Crystal	Space group	Case	Theory	Remark	Result	lab value
monoclinic ordered InSe1.25S0.75	No. 8	33% unlike-species pairs, Cm ordering	HSE06+D3	-	volume 25.1 Å³/atom	-
Ag2CuInS4	Fmm2	-	PBEsol+DMFT	-	largest long-lived d-shell local moment in the paramagnetic state 0.026 μ_B; max. instantaneous d moment 0.451 μ_B; quasiparticle mass enhancement factor m*/mb 1.006	-
trigonal Zr2PdAu3Al2	No. 156	-	HSE	-	density of states within about 0.2 eV of the Fermi energy 0.347 states/eV per atom	-
CuMoO4-III	P-1	+1% biaxial strain in the (001) plane	AM05	-	density of states within about 0.4 eV of the Fermi energy 0.409 states/eV per atom; largest on-site spin moment 0.002 μ_B	-
Re2SSeTe2	R3m	-	r²SCAN	-	density of states within about 0.2 eV of the Fermi energy 0.814 states/eV per atom	-
tetragonal CoPd3	No. 129	in the unit cell of CoNi3	optB88-vdW	-	density of states within about 0.2 eV of the Fermi energy 1.202 states/eV per atom; spin polarization around the Fermi energy -0.16 %; largest on-site spin moment 1.353 μ_B	unstrained CoPd3 (phase not stated): ordered moment = 1.92 μB (for Co, neutron diffraction)
Zr2IrNi3Si4	P-4m2	+1% biaxial strain in the (001) plane	GGA-PBEsol	-	volume 13.9 Å³/atom	-
L12 FePt3	-	under 5 GPa pressure	GGA-PBEsol	not the ground state	density of states within about 0.2 eV of the Fermi energy 1.181 states/eV per atom; mean Fermi velocity ⟨vF⟩ 3.092 10⁵ m/s; spin polarization around the Fermi energy -41.19 %; largest on-site spin moment 3.133 μ_B	FePt3 (Cu3Au type, Pm-3m) at ambient pressure: ordered moment = 3.3 μB (for Fe, 0 K, saturation moment)